Computed values

Within PBEsol, ScYPt2 (P4/mmm) is found to have a density of states N(E) averaged over approximately EF ± 0.2 eV of 0.612 states/eV per atom, a Fermi velocity averaged over the Fermi surface of 6.292 10⁵ m/s, an arithmetic mean of the Voigt and Reuss shear moduli of 41.02 GPa, a Hill-averaged Young's modulus of 111.8 GPa, a C11 of 174.6 GPa and a C12 of 110.4 GPa.